DFT results

Q: What does r2SCAN with HSE06 band edges give for Be on Y's site in cubic Y2O3 in Ia-3 (site 8a at 0 0 0, in the growth that favours it most)?
A: The formation energy with Fermi level in mid gap is 2.36 eV.

Q: What does hybrid DFT (HSE06) give for Be_{Si} in 4H-SiC (Wyckoff position 2b at (1/3, 2/3, 0.25))?
A: The zero phonon line (electron capture at charge -1) is 1.99 eV, the relaxation energy (electron capture at charge -1) is 0.71 eV, the mean phonon energy (electron capture at charge -1) is 70 meV, the lower bound on the Huang Rhys factor (electron capture at charge -1) is 10.2, the classical barrier to nonradiative capture (electron capture at charge -1) is 0.58 eV and the emission peak if radiative (electron capture at charge -1) is 1.28 eV.

Q: What does r2SCAN+rVV10 give for a random solid solution of Cu2ZnGeTe3.75S0.25 in No. 82?
A: The formation energy is -0.22 eV/atom.

Task: estimate the DFT (r2SCAN) result for orthorhombic Sn2MgO3(1 0 1) in No. 62 (outermost layer Sn, subsurface O, from the bulk band edges).
Answer: ionization energy 4.57 eV

Task: estimate the r2SCAN with HSE06 band edges result for P on Si's site in wollastonite (CaSiO3) in P-1 (site 2i at 0.23 0.11 0.31).
Answer: unpaired electrons (charge +1) 0.00, unpaired electrons (charge 0) 1 and unpaired electrons (charge -1) 0.00

Task: estimate the DFT (r2SCAN) result for orthorhombic Ni2La3O7(5 1 1) in No. 63 (outermost layer 5 O, subsurface La6Ni4O4).
Answer: tensile surface stress averaged over directions 0.1 N/m

Task: estimate the r2SCAN+rVV10 result for hexagonal Ge2Sb2Te5.
Answer: formation energy -0.07 eV/atom
Experiment gives it a formation enthalpy of -96.16 kJ/mol (layered tetradymite-like, 298 K, silver-saturated, extrapolated from 455-505 K, EMF of galvanic cells).

Task: estimate the r2SCAN with HSE06 band edges result for O_{i} in orthorhombic Tm3B5O12 in No. 53 (defect formation energy minimized over growth conditions).
Answer: formation energy with Fermi level at valence band top (charge +2) 1.61 eV, formation energy with Fermi level at valence band top (charge +1) 2.28 eV, formation energy with Fermi level at valence band top (charge 0) 3.33 eV, formation energy with Fermi level at valence band top (charge -1) 6.82 eV and formation energy with Fermi level at valence band top (charge -2) 10.82 eV

Q: What does DD-RSH-CAM give for O_{i} in low-BaSi2O5?
A: The transition level above valence band (+2/+1) is 1.94 eV, the transition level below conduction band (+2/+1) is 7.20 eV, the transition level above valence band (+1/0) is 3.09 eV, the transition level below conduction band (+1/0) is 6.05 eV, the transition level above valence band (0/-1) is 4.93 eV and the transition level below conduction band (0/-1) is 4.21 eV.

Q: What does hybrid DFT (HSE06) give for Mn on Sn's site in Sr2SnS4 in Ama2?
A: The transition level above valence band (+1/0) is 0.95 eV, the transition level below conduction band (+1/0) is 2.66 eV, the transition level above valence band (0/-1) is 1.37 eV, the transition level below conduction band (0/-1) is 2.23 eV, the transition level above valence band (-1/-2) is 1.73 eV and the transition level below conduction band (-1/-2) is 1.88 eV.

Q: What does r2SCAN+U give for the (11-20) surface of Ca4CoO6 in R-3c (ending in 2 Ca over 2 O)?
A: The tensile surface stress averaged over directions is 0.3 N/m.

Q: What does DFT (r2SCAN) give for tetragonal SrO2 in No. 139?
A: The nearest neighbours (O–O) is 1.49 Å and the nearest neighbours (Sr–O) is 2.59 Å.

Q: What does DFT (r2SCAN) give for a random alloy of Ti0.75Hf0.25B2 in P6/mmm?
A: The volume is 8.9 Å³/atom.

Q: What does r2SCAN+rVV10 with HSE06 band edges give for N on O's site in K5AgO2S in P4/mmm?
A: The unpaired electrons (charge +1) is 2, the unpaired electrons (charge 0) is 1 and the unpaired electrons (charge -1) is 0.00.

Q: What does r2SCAN with HSE06 band edges give for H_{i} in ZnGeO3 ilmenite (defect formation energy minimized over growth conditions)?
A: The formation energy with Fermi level at valence band top (charge +1) is -1.97 eV and the formation energy with Fermi level at valence band top (charge 0) is 2.43 eV.

Task: estimate the r2SCAN with HSE06 band edges result for Mo_{Al} in orthorhombic Mo3Al2O12 in No. 60.
Answer: transition level above valence band (0/-1) 4.82 eV, transition level below conduction band (0/-1) 0.46 eV, transition level above valence band (-1/-2) 5.24 eV and transition level below conduction band (-1/-2) 0.04 eV